Formula	Symmetry	Functional	Result
Zn$_3$InGaO$_6$	R3m, no. 160	r2SCAN	mass per unit volume 6.11 g/cm³; formation energy with respect to competing phases 15 meV per atom; E$_{coh}$ per atom 4.19 eV per atom
Ca2ZrN2	P-3m1	isotropic Eliashberg theory in r²SCAN	superconducting critical temperature T$_c$ from the isotropic Eliashberg equations 0.0 K
MnV$_2$O$_5$	Cmcm, no. 63	r²SCAN+U	enthalpy of formation -2.37 eV per atom
Na$_4$CuO$_3$	Cc, no. 9	Meep, on r²SCAN+U with the gap of HSE06	193 nm extinction ratio as a wire-grid polarizer 13.1 dB; wire-grid transmittance T at λ = 193 nm 43 %